Calculated properties

Q: What does MACE-MPA-0+D3(BJ) (machine-learned potential) give for monoclinic CdClI [Cm] (Cm configuration, 50% heteroatomic pairs)?
A: The V/N is 30.1 Å^3/atom.